formula  symmetry  theory  result
Co5Ni5Pt2  C2/m  r²SCAN with spin–orbit coupling  m$_{orb}$(Pt) for M ∥ b 0.098 Bohr magnetons; μ$_{orb}$ of Pt (spins ∥ [−0.21 0 1]) 0.092 Bohr magnetons
Ag$_{2}$F$_{6}$Tc  P4$_{2}$/mnm, no. 136  r²SCAN with spin–orbit coupling  technetium orbital moment m$_{orb}$ for S ∥ c -0.051 Bohr magnetons; m$_{orb}$(Tc) for M ∥ a -0.055 Bohr magnetons
Sc2MgCrC  P4/mmm  r²SCAN with spin–orbit coupling  scandium orbital moment m$_{orb}$ for S ∥ c 0.002 Bohr magnetons; chromium orbital moment m$_{orb}$ for S ∥ c -0.008 Bohr magnetons; m$_{orb}$(Sc) for M ∥ a 0.001 Bohr magnetons; m$_{orb}$(Cr) for M ∥ a -0.015 Bohr magnetons
Co$_{2}$La$_{2}$Mn  Immm, no. 71  r²SCAN with spin–orbit coupling  μ$_{orb}$ of La (spins ∥ [0 0.12 1]) -0.004 Bohr magnetons; μ$_{orb}$ of Mn (spins ∥ [0 0.12 1]) 0.016 Bohr magnetons; μ$_{orb}$ of Co (spins ∥ [0 0.12 1]) 0.053 Bohr magnetons; μ$_{orb}$ of La (spins ∥ [0 1 −0.05]) -0.012 Bohr magnetons; μ$_{orb}$ of Mn (spins ∥ [0 1 −0.05]) 0.004 Bohr magnetons; μ$_{orb}$ of Co (spins ∥ [0 1 −0.05]) 0.059 Bohr magnetons